Computed values

## Pd3Cd7 (Im-3m)
TM results
atomic volume: 20.4 Å3/atom

## NbMo2Se2Te4 (P3m1)
DFT-LDA results
atomic volume: 23.5 Å3/atom

## C5H9I4Hg2NO2 (P1)
r²SCAN+D3(BJ) results
atomic volume: 17.1 Å3/atom

## Ga2Al2NAs3 (P3m1)
DFT (PBEsol) results
atomic volume: 19.3 Å3/atom